DFT results

## gaseous PI2, name: phosphorus diiodide
ωB97X-D3(BJ) results
distance from central P to ligand I: 2.387 Å
angle I-P-I: 102 degrees